First-principles data

## indium gallium zinc oxide (InGaZnO₄) [P2/m], Pt_Ga, Ga and Zn ordered in rows, charge +2, spin 1/2, about C1 symmetry, nucleus: Ga with 5 O at 1.85 to 2.17 Å, 3.45 Å from the atom with the most spin
HSE06 results
remark: the isotropic part lacks core polarization
gallium-69 hyperfine parameter along the principal axis of weakest coupling: 15.2 MHz
gallium-69 hyperfine parameter along the principal axis of second-strongest coupling: 15.4 MHz
largest-magnitude principal value of the ⁶⁹Ga hyperfine tensor: 36.6 MHz

## gallium nitride (GaN), Ga_N, charge +3, spin 1/2, about Cs symmetry, nucleus: Ga with 4 N at 1.92 to 1.96 Å, 4.63 Å from the atom with the most spin, mean of 2 alike
HSE06 results
remark: this charge is never the stable one; the isotropic part lacks core polarization
gallium-69 hyperfine parameter along the principal axis of weakest coupling: 17.8 MHz
gallium-69 hyperfine parameter along the principal axis of second-strongest coupling: 18.3 MHz
largest-magnitude principal value of the ⁶⁹Ga hyperfine tensor: 30.0 MHz